Calculated properties

compound	space group	theory	minimum optical phonon frequency ω_min at the Γ point (imaginary modes negative) [cm-1]	average high-frequency dielectric constant	direction-averaged n(0)	double refraction (n_e − n_o)
F6 Ga1 Lu1	R-3, no. 148	r2SCAN	99.48	2.109	1.452	0.008